DFT results

When NiCo₂AsO₆ in R3 is calculated with r²SCAN+U, the maximum sphere-projected spin moment is 2.56 μB.
When CaCoAgGe in P4/nmm is calculated with DFT-r2SCAN, the maximum sphere-projected spin moment is 0.31 μB.
When Li₄CrTaO₆ in C2 is calculated with r²SCAN+U, the maximum sphere-projected spin moment is 2.42 μB.
When YBi₂FeO₆ in R3 is calculated with r²SCAN+U, the maximum sphere-projected spin moment is 3.99 μB.
When FeRu₃Al₄ in I4/mmm is calculated with DFT-r2SCAN, the maximum sphere-projected spin moment is 2.52 μB.
When NiPt6Ga2 in C2/m is calculated with DFT-r2SCAN, the maximum sphere-projected spin moment is 1.04 μB.
When Sc8RhCu2 in C2/m is calculated with DFT-r2SCAN, the maximum sphere-projected spin moment is 0.15 μB.
We ran r²SCAN+U on La₂CuPtO₆ in C2/m and found that its maximum sphere-projected spin moment is 0.68 μB.